{"formula": "Mg2V3O9", "sg": "No. 9", "xc": "r²SCAN+U", "D_calc [g/cc]": 3.37, "energy above the lowest-energy combination of other phases [meV/atom]": 98}
{"formula": "Nb6PtCu", "sg": "Pm-3", "xc": "DFT-r2SCAN", "D_calc [g/cc]": 9.98, "energy above the lowest-energy combination of other phases [meV/atom]": 41, "crystal binding energy relative to isolated atoms [eV/atom]": 6.23, "electronic DOS g(E_F) [per eV per atom]": 1.19}
{"formula": "Sc3CdO", "sg": "No. 221", "xc": "r²SCAN+rVV10", "D_calc [g/cc]": 5.10, "crystal binding energy relative to isolated atoms [eV/atom]": 4.92, "electronic DOS g(E_F) [per eV per atom]": 0.447}
{"formula": "K2Sn2Se5", "sg": "C2/c", "xc": "DFT-r2SCAN", "D_calc [g/cc]": 4.27, "energy above the lowest-energy combination of other phases [meV/atom]": -5, "crystal binding energy relative to isolated atoms [eV/atom]": 3.17}
{"formula": "Hf4SnN3", "sg": "No. 194", "xc": "DFT-r2SCAN", "D_calc [g/cc]": 12.89, "energy above the lowest-energy combination of other phases [meV/atom]": 54, "crystal binding energy relative to isolated atoms [eV/atom]": 6.87, "electronic DOS g(E_F) [per eV per atom]": 0.32}
{"formula": "Ba2CaWO6", "sg": "Fm-3m", "xc": "DFT-r2SCAN", "D_calc [g/cc]": 6.65, "energy above the lowest-energy combination of other phases [meV/atom]": -67, "crystal binding energy relative to isolated atoms [eV/atom]": 6.19}
{"formula": "defect chalcopyrite mercury gallium sulfide", "xc": "DFT-r2SCAN", "D_calc [g/cc]": 4.85, "energy above the lowest-energy combination of other phases [meV/atom]": -28, "crystal binding energy relative to isolated atoms [eV/atom]": 3.24, "measured": "density 5 g/cm³ (defect chalcopyrite)"}
{"formula": "half-Heusler MgPdSb", "xc": "DFT-r2SCAN", "D_calc [g/cc]": 6.72, "energy above the lowest-energy combination of other phases [meV/atom]": -52, "crystal binding energy relative to isolated atoms [eV/atom]": 3.45, "electronic DOS g(E_F) [per eV per atom]": 0.40}
{"formula": "CuZn2AlSe4", "sg": "I-42m", "xc": "r²SCAN+rVV10", "D_calc [g/cc]": 5.09, "energy above the lowest-energy combination of other phases [meV/atom]": 0, "crystal binding energy relative to isolated atoms [eV/atom]": 3.54}
{"formula": "In3Mo15S19", "sg": "No. 11", "xc": "DFT-r2SCAN", "D_calc [g/cc]": 5.34, "energy above the lowest-energy combination of other phases [meV/atom]": -3, "crystal binding energy relative to isolated atoms [eV/atom]": 4.76, "electronic DOS g(E_F) [per eV per atom]": 0.34}
{"formula": "Au3Al2", "sg": "No. 62", "xc": "DFT-r2SCAN", "D_calc [g/cc]": 12.29, "energy above the lowest-energy combination of other phases [meV/atom]": 32, "crystal binding energy relative to isolated atoms [eV/atom]": 3.80, "electronic DOS g(E_F) [per eV per atom]": 0.21}
{"formula": "PdHg", "sg": "No. 198", "xc": "DFT-r2SCAN", "D_calc [g/cc]": 14.08, "energy above the lowest-energy combination of other phases [meV/atom]": 74, "crystal binding energy relative to isolated atoms [eV/atom]": 2.43, "electronic DOS g(E_F) [per eV per atom]": 0.41, "measured": "PdHg (potarite, P4/mmm): density 14.88 g/cm³"}
{"formula": "BaSc2Si3O10", "sg": "No. 11", "xc": "DFT-r2SCAN", "D_calc [g/cc]": 3.93, "energy above the lowest-energy combination of other phases [meV/atom]": -6, "crystal binding energy relative to isolated atoms [eV/atom]": 6.67}
{"formula": "Os2Si3", "sg": "P-4c2", "xc": "r²SCAN+rVV10", "D_calc [g/cc]": 11.07, "energy above the lowest-energy combination of other phases [meV/atom]": 36, "crystal binding energy relative to isolated atoms [eV/atom]": 6.74, "measured": "Os2Si3 (orthorhombic, Pbcn): density 11.15 g/cm³ (X-ray density)"}
{"formula": "Al2SeS2", "sg": "No. 109", "xc": "r²SCAN+rVV10", "D_calc [g/cc]": 2.72, "energy above the lowest-energy combination of other phases [meV/atom]": 20, "crystal binding energy relative to isolated atoms [eV/atom]": 4.42}
{"formula": "Li2MgZrO4", "sg": "Imm2", "xc": "r²SCAN+rVV10", "D_calc [g/cc]": 4.09, "energy above the lowest-energy combination of other phases [meV/atom]": 15, "crystal binding energy relative to isolated atoms [eV/atom]": 5.79}